DFT results

gaseous AlMe2(NMe2), name: (dimethylamido)dimethylaluminium | binary-encounter-Bethe (BEB) theory on Hartree-Fock orbitals with an ωB97M-V threshold (remark: not checked against measurements) | σ_ion (total, electron impact, 70 eV): 16.9 Å² | σ_ion (total, electron impact, 100 eV): 16.3 Å² | σ_ion (total, electron impact, 200 eV): 12.7 Å² | σ_ion (total, electron impact, 500 eV): 7.37 Å² | σ_ion (total, electron impact, 1000 eV): 4.44 Å²
gaseous TiF3(NMe2), name: (dimethylamido)trifluorotitanium | binary-encounter-Bethe (BEB) theory on Hartree-Fock orbitals with an ωB97M-V threshold (remark: not checked against measurements; Hartree-Fock's electronic state may differ from DFT's) | σ_ion (total, electron impact, 70 eV): 11.9 Å² | σ_ion (total, electron impact, 100 eV): 12.4 Å² | σ_ion (total, electron impact, 200 eV): 10.8 Å² | σ_ion (total, electron impact, 500 eV): 6.87 Å² | σ_ion (total, electron impact, 1000 eV): 4.31 Å²
gaseous TeH(NHMe), name: hydrido(methylamido)tellurium | binary-encounter-Bethe (BEB) theory on Hartree-Fock orbitals with an ωB97M-V threshold (remark: not checked against measurements) | σ_ion (total, electron impact, 70 eV): 10.6 Å² | σ_ion (total, electron impact, 100 eV): 9.96 Å² | σ_ion (total, electron impact, 200 eV): 7.57 Å² | σ_ion (total, electron impact, 500 eV): 4.31 Å² | σ_ion (total, electron impact, 1000 eV): 2.58 Å²
gaseous Ir(O2CH)3, name: tris(formato)iridium | binary-encounter-Bethe (BEB) theory on Hartree-Fock orbitals with an ωB97M-V threshold (remark: not checked against measurements; Hartree-Fock's electronic state may differ from DFT's) | σ_ion (total, electron impact, 70 eV): 17.2 Å² | σ_ion (total, electron impact, 100 eV): 17.8 Å² | σ_ion (total, electron impact, 200 eV): 15.5 Å² | σ_ion (total, electron impact, 500 eV): 9.77 Å² | σ_ion (total, electron impact, 1000 eV): 6.10 Å²
gaseous CrS2, name: chromium disulfide | binary-encounter-Bethe (BEB) theory on Hartree-Fock orbitals with an ωB97M-V threshold (remark: not checked against measurements; its ionization threshold is unsure; Hartree-Fock's electronic state may differ from DFT's; spin-contaminated) | σ_ion (total, electron impact, 70 eV): 10.7 Å² | σ_ion (total, electron impact, 100 eV): 10.2 Å² | σ_ion (total, electron impact, 200 eV): 7.92 Å² | σ_ion (total, electron impact, 500 eV): 4.64 Å² | σ_ion (total, electron impact, 1000 eV): 2.82 Å²
gaseous SnCl2(SMe2), name: dichloro(dimethyl sulfide)tin | binary-encounter-Bethe (BEB) theory on Hartree-Fock orbitals with an ωB97M-V threshold (remark: not checked against measurements) | σ_ion (total, electron impact, 70 eV): 19.4 Å² | σ_ion (total, electron impact, 100 eV): 18.3 Å² | σ_ion (total, electron impact, 200 eV): 14.0 Å² | σ_ion (total, electron impact, 500 eV): 7.92 Å² | σ_ion (total, electron impact, 1000 eV): 4.73 Å²
gaseous CoI, name: cobalt monoiodide | binary-encounter-Bethe (BEB) theory on Hartree-Fock orbitals with an ωB97M-V threshold (remark: not checked against measurements; Hartree-Fock's electronic state may differ from DFT's) | σ_ion (total, electron impact, 70 eV): 8.67 Å² | σ_ion (total, electron impact, 100 eV): 8.01 Å² | σ_ion (total, electron impact, 200 eV): 6.11 Å² | σ_ion (total, electron impact, 500 eV): 3.61 Å² | σ_ion (total, electron impact, 1000 eV): 2.22 Å²
gaseous CoH(CO)4, name: tetracarbonylhydridocobalt | binary-encounter-Bethe (BEB) theory on Hartree-Fock orbitals with an ωB97M-V threshold (remark: not checked against measurements; its ionization threshold is unsure; Hartree-Fock's electronic state may differ from DFT's) | σ_ion (total, electron impact, 70 eV): 12.7 Å² | σ_ion (total, electron impact, 100 eV): 13.4 Å² | σ_ion (total, electron impact, 200 eV): 12.0 Å² | σ_ion (total, electron impact, 500 eV): 7.90 Å² | σ_ion (total, electron impact, 1000 eV): 5.03 Å²
gaseous ZnEt(OtBu), name: (tert-butoxo)(ethyl)zinc | binary-encounter-Bethe (BEB) theory on Hartree-Fock orbitals with an ωB97M-V threshold (remark: not checked against measurements) | σ_ion (total, electron impact, 70 eV): 20.0 Å² | σ_ion (total, electron impact, 100 eV): 19.8 Å² | σ_ion (total, electron impact, 200 eV): 16.3 Å² | σ_ion (total, electron impact, 500 eV): 9.95 Å² | σ_ion (total, electron impact, 1000 eV): 6.18 Å²
gaseous GaMeCl, name: chloro(methyl)gallium | binary-encounter-Bethe (BEB) theory on Hartree-Fock orbitals with an ωB97M-V threshold (remark: not checked against measurements) | σ_ion (total, electron impact, 70 eV): 9.31 Å² | σ_ion (total, electron impact, 100 eV): 8.96 Å² | σ_ion (total, electron impact, 200 eV): 7.08 Å² | σ_ion (total, electron impact, 500 eV): 4.27 Å² | σ_ion (total, electron impact, 1000 eV): 2.65 Å²
gaseous P(tBu), name: (tert-butyl)phosphorus | binary-encounter-Bethe (BEB) theory on Hartree-Fock orbitals with an ωB97M-V threshold (remark: not checked against measurements) | σ_ion (total, electron impact, 70 eV): 14.4 Å² | σ_ion (total, electron impact, 100 eV): 13.8 Å² | σ_ion (total, electron impact, 200 eV): 10.7 Å² | σ_ion (total, electron impact, 500 eV): 6.12 Å² | σ_ion (total, electron impact, 1000 eV): 3.68 Å²
gaseous ZrF2(NMe2)2, name: bis(dimethylamido)difluorozirconium | binary-encounter-Bethe (BEB) theory on Hartree-Fock orbitals with an ωB97M-V threshold (remark: not checked against measurements; Hartree-Fock's electronic state may differ from DFT's) | σ_ion (total, electron impact, 70 eV): 19.8 Å² | σ_ion (total, electron impact, 100 eV): 19.9 Å² | σ_ion (total, electron impact, 200 eV): 16.6 Å² | σ_ion (total, electron impact, 500 eV): 10.1 Å² | σ_ion (total, electron impact, 1000 eV): 6.25 Å²
gaseous FeF(CO), name: carbonylfluoroiron | binary-encounter-Bethe (BEB) theory on Hartree-Fock orbitals with an ωB97M-V threshold (remark: not checked against measurements; its ionization threshold is unsure; Hartree-Fock's electronic state may differ from DFT's) | σ_ion (total, electron impact, 70 eV): 6.10 Å² | σ_ion (total, electron impact, 100 eV): 6.44 Å² | σ_ion (total, electron impact, 200 eV): 5.87 Å² | σ_ion (total, electron impact, 500 eV): 3.92 Å² | σ_ion (total, electron impact, 1000 eV): 2.52 Å²
gaseous Rh(thd)(CO)2, name: dicarbonyl(2,2,6,6-tetramethyl-3,5-heptanedionato)rhodium | binary-encounter-Bethe (BEB) theory on Hartree-Fock orbitals with an ωB97M-V threshold (remark: not checked against measurements; Hartree-Fock's electronic state may differ from DFT's) | σ_ion (total, electron impact, 70 eV): 37.9 Å² | σ_ion (total, electron impact, 100 eV): 37.9 Å² | σ_ion (total, electron impact, 200 eV): 31.3 Å² | σ_ion (total, electron impact, 500 eV): 18.9 Å² | σ_ion (total, electron impact, 1000 eV): 11.6 Å²
gaseous MoF2(OH), name: difluoro(hydroxo)molybdenum | binary-encounter-Bethe (BEB) theory on Hartree-Fock orbitals with an ωB97M-V threshold (remark: not checked against measurements; Hartree-Fock's electronic state may differ from DFT's) | σ_ion (total, electron impact, 70 eV): 7.28 Å² | σ_ion (total, electron impact, 100 eV): 7.67 Å² | σ_ion (total, electron impact, 200 eV): 6.87 Å² | σ_ion (total, electron impact, 500 eV): 4.45 Å² | σ_ion (total, electron impact, 1000 eV): 2.81 Å²
gaseous ZrCl3(NMe2), name: trichloro(dimethylamido)zirconium | binary-encounter-Bethe (BEB) theory on Hartree-Fock orbitals with an ωB97M-V threshold (remark: not checked against measurements; Hartree-Fock's electronic state may differ from DFT's) | σ_ion (total, electron impact, 70 eV): 19.9 Å² | σ_ion (total, electron impact, 100 eV): 19.4 Å² | σ_ion (total, electron impact, 200 eV): 15.3 Å² | σ_ion (total, electron impact, 500 eV): 8.96 Å² | σ_ion (total, electron impact, 1000 eV): 5.42 Å²
gaseous SiMe3(SMe), name: (methanethiolato)trimethylsilane | binary-encounter-Bethe (BEB) theory on Hartree-Fock orbitals with an ωB97M-V threshold (remark: not checked against measurements) | σ_ion (total, electron impact, 70 eV): 18.5 Å² | σ_ion (total, electron impact, 100 eV): 17.7 Å² | σ_ion (total, electron impact, 200 eV): 13.6 Å² | σ_ion (total, electron impact, 500 eV): 7.81 Å² | σ_ion (total, electron impact, 1000 eV): 4.68 Å²
gaseous SiCl3(NHtBu), name: (tert-butylamino)trichlorosilane | binary-encounter-Bethe (BEB) theory on Hartree-Fock orbitals with an ωB97M-V threshold (remark: not checked against measurements) | σ_ion (total, electron impact, 70 eV): 23.5 Å² | σ_ion (total, electron impact, 100 eV): 22.9 Å² | σ_ion (total, electron impact, 200 eV): 18.1 Å² | σ_ion (total, electron impact, 500 eV): 10.5 Å² | σ_ion (total, electron impact, 1000 eV): 6.35 Å²
gaseous Si(vinyl)Cl, name: chloro(vinyl)silicon | binary-encounter-Bethe (BEB) theory on Hartree-Fock orbitals with an ωB97M-V threshold (remark: not checked against measurements) | σ_ion (total, electron impact, 70 eV): 11.3 Å² | σ_ion (total, electron impact, 100 eV): 10.7 Å² | σ_ion (total, electron impact, 200 eV): 8.18 Å² | σ_ion (total, electron impact, 500 eV): 4.65 Å² | σ_ion (total, electron impact, 1000 eV): 2.78 Å²
gaseous Ta(NtBu)(OH)3, name: (tert-butylimido)trihydroxotantalum | binary-encounter-Bethe (BEB) theory on Hartree-Fock orbitals with an ωB97M-V threshold (remark: not checked against measurements; Hartree-Fock's electronic state may differ from DFT's) | σ_ion (total, electron impact, 70 eV): 21.5 Å² | σ_ion (total, electron impact, 100 eV): 21.4 Å² | σ_ion (total, electron impact, 200 eV): 17.6 Å² | σ_ion (total, electron impact, 500 eV): 10.6 Å² | σ_ion (total, electron impact, 1000 eV): 6.50 Å²
gaseous IrHCl3, name: trichlorohydridoiridium | binary-encounter-Bethe (BEB) theory on Hartree-Fock orbitals with an ωB97M-V threshold (remark: not checked against measurements; its ionization threshold is unsure; Hartree-Fock's electronic state may differ from DFT's) | σ_ion (total, electron impact, 70 eV): 13.9 Å² | σ_ion (total, electron impact, 100 eV): 13.6 Å² | σ_ion (total, electron impact, 200 eV): 10.8 Å² | σ_ion (total, electron impact, 500 eV): 6.36 Å² | σ_ion (total, electron impact, 1000 eV): 3.86 Å²
gaseous Co(CO)(NO)(PF3), name: carbonyl(nitrosyl)(trifluorophosphine)cobalt | binary-encounter-Bethe (BEB) theory on Hartree-Fock orbitals with an ωB97M-V threshold (remark: not checked against measurements; its ionization threshold is unsure; Hartree-Fock's electronic state may differ from DFT's; spin-contaminated) | σ_ion (total, electron impact, 70 eV): 11.6 Å² | σ_ion (total, electron impact, 100 eV): 12.5 Å² | σ_ion (total, electron impact, 200 eV): 11.6 Å² | σ_ion (total, electron impact, 500 eV): 7.79 Å² | σ_ion (total, electron impact, 1000 eV): 5.00 Å²
gaseous In(OAc), name: (acetato)indium | binary-encounter-Bethe (BEB) theory on Hartree-Fock orbitals with an ωB97M-V threshold (remark: not checked against measurements) | σ_ion (total, electron impact, 70 eV): 10.6 Å² | σ_ion (total, electron impact, 100 eV): 10.7 Å² | σ_ion (total, electron impact, 200 eV): 9.10 Å² | σ_ion (total, electron impact, 500 eV): 5.69 Å² | σ_ion (total, electron impact, 1000 eV): 3.55 Å²
gaseous ZnEt(CF3), name: ethyl(trifluoromethyl)zinc | binary-encounter-Bethe (BEB) theory on Hartree-Fock orbitals with an ωB97M-V threshold (remark: not checked against measurements) | σ_ion (total, electron impact, 70 eV): 11.6 Å² | σ_ion (total, electron impact, 100 eV): 12.0 Å² | σ_ion (total, electron impact, 200 eV): 10.6 Å² | σ_ion (total, electron impact, 500 eV): 6.95 Å² | σ_ion (total, electron impact, 1000 eV): 4.45 Å²
gaseous Pt(CO)4, name: tetracarbonylplatinum | binary-encounter-Bethe (BEB) theory on Hartree-Fock orbitals with an ωB97M-V threshold (remark: not checked against measurements; Hartree-Fock's electronic state may differ from DFT's) | σ_ion (total, electron impact, 70 eV): 15.4 Å² | σ_ion (total, electron impact, 100 eV): 15.8 Å² | σ_ion (total, electron impact, 200 eV): 13.5 Å² | σ_ion (total, electron impact, 500 eV): 8.41 Å² | σ_ion (total, electron impact, 1000 eV): 5.23 Å²
gaseous MgHEt, name: ethylhydridomagnesium | binary-encounter-Bethe (BEB) theory on Hartree-Fock orbitals with an ωB97M-V threshold (remark: not checked against measurements) | σ_ion (total, electron impact, 70 eV): 9.49 Å² | σ_ion (total, electron impact, 100 eV): 8.88 Å² | σ_ion (total, electron impact, 200 eV): 6.67 Å² | σ_ion (total, electron impact, 500 eV): 3.75 Å² | σ_ion (total, electron impact, 1000 eV): 2.24 Å²
gaseous RuBr2(CO), name: dibromo(carbonyl)ruthenium | binary-encounter-Bethe (BEB) theory on Hartree-Fock orbitals with an ωB97M-V threshold (remark: not checked against measurements; Hartree-Fock's electronic state may differ from DFT's) | σ_ion (total, electron impact, 70 eV): 14.4 Å² | σ_ion (total, electron impact, 100 eV): 14.0 Å² | σ_ion (total, electron impact, 200 eV): 11.1 Å² | σ_ion (total, electron impact, 500 eV): 6.56 Å² | σ_ion (total, electron impact, 1000 eV): 3.99 Å²
gaseous WI5, name: tungsten pentaiodide | binary-encounter-Bethe (BEB) theory on Hartree-Fock orbitals with an ωB97M-V threshold (remark: not checked against measurements; its ionization threshold is unsure; Hartree-Fock's electronic state may differ from DFT's) | σ_ion (total, electron impact, 70 eV): 29.1 Å² | σ_ion (total, electron impact, 100 eV): 26.7 Å² | σ_ion (total, electron impact, 200 eV): 19.5 Å² | σ_ion (total, electron impact, 500 eV): 10.8 Å² | σ_ion (total, electron impact, 1000 eV): 6.36 Å²
gaseous BCl(NH2)2, name: diaminochloroborane | binary-encounter-Bethe (BEB) theory on Hartree-Fock orbitals with an ωB97M-V threshold (remark: not checked against measurements) | σ_ion (total, electron impact, 70 eV): 9.79 Å² | σ_ion (total, electron impact, 100 eV): 9.58 Å² | σ_ion (total, electron impact, 200 eV): 7.64 Å² | σ_ion (total, electron impact, 500 eV): 4.49 Å² | σ_ion (total, electron impact, 1000 eV): 2.72 Å²
gaseous CoMe2, name: dimethylcobalt | binary-encounter-Bethe (BEB) theory on Hartree-Fock orbitals with an ωB97M-V threshold (remark: not checked against measurements; its ionization threshold is unsure; Hartree-Fock's electronic state may differ from DFT's) | σ_ion (total, electron impact, 70 eV): 9.40 Å² | σ_ion (total, electron impact, 100 eV): 9.22 Å² | σ_ion (total, electron impact, 200 eV): 7.55 Å² | σ_ion (total, electron impact, 500 eV): 4.65 Å² | σ_ion (total, electron impact, 1000 eV): 2.90 Å²
gaseous SiHI, name: iodosilylene | binary-encounter-Bethe (BEB) theory on Hartree-Fock orbitals with an ωB97M-V threshold (remark: not checked against measurements) | σ_ion (total, electron impact, 70 eV): 9.35 Å² | σ_ion (total, electron impact, 100 eV): 8.44 Å² | σ_ion (total, electron impact, 200 eV): 6.01 Å² | σ_ion (total, electron impact, 500 eV): 3.25 Å² | σ_ion (total, electron impact, 1000 eV): 1.90 Å²
gaseous SiMe3(StBu), name: (tert-butanethiolato)trimethylsilane | binary-encounter-Bethe (BEB) theory on Hartree-Fock orbitals with an ωB97M-V threshold (remark: not checked against measurements) | σ_ion (total, electron impact, 70 eV): 26.0 Å² | σ_ion (total, electron impact, 100 eV): 25.1 Å² | σ_ion (total, electron impact, 200 eV): 19.5 Å² | σ_ion (total, electron impact, 500 eV): 11.2 Å² | σ_ion (total, electron impact, 1000 eV): 6.75 Å²